DFT results

amorphous InGaZnO4 (cooled at 270 K/ps), O atom (neighbours Ga at 1.90 Å (which has 5 O), Zn at 1.98 Å (4 O), Zn at 2.05 Å (4 O), In at 2.19 Å (5 O)), defect-free, quenched sample 1, 1 eV broadening, energy scale calibrated to ZnO's measured peak; r²SCAN with a full core hole (remark: such values missed their lab check; a learned potential made the glass); photon energy at which the O K-edge absorption cross section first reaches 0.25 Mb: 532.22 eV; O K-edge XAS centroid (528–548 eV): 538.61 eV; E_peak (O K-edge XAS, peak 1 of 3): 534.6 eV; hν at the 2nd of 3 O K-edge absorption maxima: 536.7 eV; O K-edge absorption peak energy (3rd of 3 peaks): 539.5 eV
amorphous In-Ga-O with In:Ga = 3:1, O atom (neighbours In at 2.13 Å (which has 6 O), In at 2.16 Å (6 O), In at 2.16 Å (6 O), In at 2.18 Å (6 O)), quenched sample no. 1, free of defects, convolved with a 1 eV broadening function, energies calibrated on the observed peak of ZnO; LAK with a full core hole on r²SCAN geometries (remark: such values missed their lab check; a learned potential made the glass); photon energy at which the O K-edge absorption cross section first reaches 0.25 Mb: 532.36 eV; O K-edge XAS centroid (528–548 eV): 538.27 eV; E_peak (O K-edge XAS, peak 1 of 2): 534.4 eV; hν at the 2nd of 2 O K-edge absorption maxima: 538.6 eV
non-crystalline In–Ga–Zn oxide with [In]:[Ga]:[Zn] = 1:3:6, O atom (neighbours Ga at 1.85 Å (which has 4 O), Ga at 1.85 Å (4 O), Zn at 2.02 Å (3 O); 3.46 Å from the defect) at an O vacancy (charge 0; the missing O was bonded to 1 Ga and 2 Zn; nearest metals Ga at 1.5 Å, Zn at 1.6 Å, Zn at 2.6 Å, Ga at 2.9 Å and Zn at 3.7 Å), smeared by 1 eV, energy axis anchored to the peak position measured for ZnO; r²SCAN with half a core hole (remark: such values missed their lab check; a learned potential made the glass; includes a lasting rearrangement of the glass); photon energy at which the O K-edge absorption cross section first reaches 0.25 Mb: 532.32 eV; O K-edge XAS centroid (528–548 eV): 539.21 eV; E_peak (O K-edge XAS, peak 1 of 3): 534.4 eV; hν at the 2nd of 3 O K-edge absorption maxima: 538.1 eV; O K-edge absorption peak energy (3rd of 3 peaks): 546.7 eV
non-crystalline In–Ga–Zn oxide with [In]:[Ga]:[Zn] = 4:1:1, O atom (neighbours Zn at 1.97 Å (which has 4 O), In at 2.17 Å (5 O), In at 2.25 Å (6 O), In at 2.33 Å (6 O)), quenched sample no. 1, free of defects, convolved with a 1 eV broadening function, energies calibrated on the observed peak of ZnO; r²SCAN with a full core hole (remark: such values missed their lab check; a learned potential made the glass); photon energy at which the O K-edge absorption cross section first reaches 0.25 Mb: 531.40 eV; O K-edge XAS centroid (528–548 eV): 538.03 eV; E_peak (O K-edge XAS, peak 1 of 4): 533.3 eV; hν at the 2nd of 4 O K-edge absorption maxima: 536.2 eV; O K-edge absorption peak energy (3rd of 4 peaks): 539.7 eV; oxygen K-edge absorption peak energy (4th of 4 peaks): 543.2 eV
amorphous In-Ga oxide (In:Ga = 1:1), random O atom, defect-free; r²SCAN with a full core hole (remark: such values missed their lab check; a learned potential made the glass); O K-edge XAS onset energy averaged over 32 sites (at a cross section of 0.25 Mb, broadened by 1 eV, aligned to the experimental ZnO peak): 532.05 eV; lowest site-resolved O K-edge NEXAFS onset (32 sites, threshold of 0.25 Mb, spectra broadened by 1 eV and calibrated to the experimental peak of ZnO): 530.98 eV; photon energy at which the O K-edge absorption cross-section rises to 0.25 Mb (highest of 32 sites, 1 eV broadening, calibrated on the experimental ZnO peak): 532.88 eV; spread (1 s.d.) of the X-ray absorption onset at the oxygen K edge among 32 sites: 0.49 eV; O K-edge absorption onset averaged over the 7 sites bonded to 2 In and 1 Ga (0.25 Mb threshold, 1 eV broadening, calibrated to the measured ZnO peak): 531.76 eV; O K-edge absorption onset averaged over the 6 sites bonded to 2 In and 2 Ga (0.25 Mb threshold, 1 eV broadening, calibrated to the measured ZnO peak): 532.39 eV
amorphous In-Ga-Zn oxide (In:Ga:Zn = 4:2:3), O atom (neighbours Zn at 1.87 Å (which has 4 O), Zn at 1.99 Å (4 O), In at 2.03 Å (4 O)), defect-free, quenched sample 3, 1 eV broadening, energy scale calibrated to ZnO's measured peak; r²SCAN with a full core hole (remark: such values missed their lab check; a learned potential made the glass); photon energy at which the O K-edge absorption cross section first reaches 0.25 Mb: 530.93 eV; O K-edge XAS centroid (528–548 eV): 538.54 eV; E_peak (O K-edge XAS, peak 1 of 3): 534.4 eV; hν at the 2nd of 3 O K-edge absorption maxima: 538.3 eV; O K-edge absorption peak energy (3rd of 3 peaks): 546.0 eV
amorphous In-Ga-Zn oxide (In:Ga:Zn = 2:1:1), O atom (neighbours Zn at 1.93 Å (which has 4 O), In at 2.09 Å (4 O), In at 2.29 Å (5 O), Zn at 2.42 Å (5 O); 2.71 Å from the defect) at an O vacancy (charge +2; the missing O was bonded to 2 In and 1 Ga; nearest metals In at 2.2 Å, Ga at 2.7 Å, Zn at 2.7 Å, In at 2.7 Å and Zn at 3.0 Å), 1 eV broadening, energy scale calibrated to ZnO's measured peak; LAK with a full core hole on r²SCAN geometries (remark: such values missed their lab check; a learned potential made the glass); photon energy at which the O K-edge absorption cross section first reaches 0.25 Mb: 530.07 eV; O K-edge XAS centroid (528–548 eV): 538.10 eV; E_peak (O K-edge XAS, peak 1 of 7): 530.3 eV; hν at the 2nd of 7 O K-edge absorption maxima: 532.2 eV; O K-edge absorption peak energy (3rd of 7 peaks): 533.6 eV; oxygen K-edge absorption peak energy (4th of 7 peaks): 535.6 eV
non-crystalline In–Ga–Zn oxide with [In]:[Ga]:[Zn] = 1:1:4, O atom (neighbours Zn at 1.94 Å (which has 4 O), Zn at 1.97 Å (4 O), Zn at 2.13 Å (4 O), In at 2.13 Å (6 O)), quenched sample no. 1, free of defects, convolved with a 1 eV broadening function, energies calibrated on the observed peak of ZnO; r²SCAN with half a core hole (remark: such values missed their lab check; a learned potential made the glass); photon energy at which the O K-edge absorption cross section first reaches 0.25 Mb: 531.69 eV; O K-edge XAS centroid (528–548 eV): 538.60 eV; E_peak (O K-edge XAS, peak 1 of 4): 534.0 eV; hν at the 2nd of 4 O K-edge absorption maxima: 535.6 eV; O K-edge absorption peak energy (3rd of 4 peaks): 537.4 eV; oxygen K-edge absorption peak energy (4th of 4 peaks): 543.4 eV
amorphous-phase Ga2O3, O atom (neighbours Ga at 1.83 Å (which has 4 O), Ga at 1.90 Å (5 O), Ga at 1.99 Å (5 O)), quenched sample no. 2, free of defects, convolved with a 1 eV broadening function, energies calibrated on the observed peak of ZnO; r²SCAN with a full core hole (remark: such values missed their lab check; a learned potential made the glass); photon energy at which the O K-edge absorption cross section first reaches 0.25 Mb: 532.65 eV; O K-edge XAS centroid (528–548 eV): 538.94 eV; E_peak (O K-edge XAS, peak 1 of 2): 534.3 eV; hν at the 2nd of 2 O K-edge absorption maxima: 540.0 eV
non-crystalline In–Ga–Zn oxide with [In]:[Ga]:[Zn] = 10:1:1, O atom (neighbours Ga at 1.93 Å (which has 5 O), In at 2.09 Å (5 O), In at 2.13 Å (4 O), In at 2.50 Å (7 O)), quenched sample no. 3, free of defects, convolved with a 1 eV broadening function, energies calibrated on the observed peak of ZnO; r²SCAN with a full core hole (remark: such values missed their lab check; a learned potential made the glass); photon energy at which the O K-edge absorption cross section first reaches 0.25 Mb: 531.88 eV; O K-edge XAS centroid (528–548 eV): 538.53 eV; E_peak (O K-edge XAS, peak 1 of 2): 535.6 eV; hν at the 2nd of 2 O K-edge absorption maxima: 539.4 eV
non-crystalline In–Ga–Zn oxide with [In]:[Ga]:[Zn] = 3:1:2, O atom (neighbours Ga at 1.95 Å (which has 5 O), In at 2.05 Å (5 O), In at 2.15 Å (6 O), In at 2.35 Å (4 O); 2.9 Å from the defect) at an O vacancy (charge 0; the missing O was bonded to 3 In and 1 Zn; nearest metals Zn at 1.6 Å, In at 1.9 Å, In at 2.5 Å, In at 2.9 Å and In at 3.1 Å), smeared by 1 eV, energy axis anchored to the peak position measured for ZnO; r²SCAN with half a core hole (remark: such values missed their lab check; a learned potential made the glass; it may ionize in a larger cell); photon energy at which the O K-edge absorption cross section first reaches 0.25 Mb: 531.65 eV; O K-edge XAS centroid (528–548 eV): 538.70 eV; E_peak (O K-edge XAS, peak 1 of 3): 533.8 eV; hν at the 2nd of 3 O K-edge absorption maxima: 536.2 eV; O K-edge absorption peak energy (3rd of 3 peaks): 539.7 eV